Computed values

CoIr3Si4 in Pm by PBE → D(EF) 0.429 states/eV per atom
nickel (Ni) by PBE → D(EF) 1.663 states/eV per atom, average Fermi velocity 2.965 10⁵ m/s, spin polarisation in the vicinity of the Fermi level -79.05 %, Voigt–Reuss–Hill shear modulus 97.98 GPa, Young's modulus (Voigt–Reuss–Hill average) 252.9 GPa, C11 284.1 GPa; vs lab value: shear modulus 80 GPa, Young's modulus 207 GPa (bulk), C11 251 GPa (298 K)
C15 TiCo2 in Fd-3m by LDA → D(EF) 1.428 states/eV per atom
PdNiSn2 in Pmn21 by PBEsol → D(EF) 0.258 states/eV per atom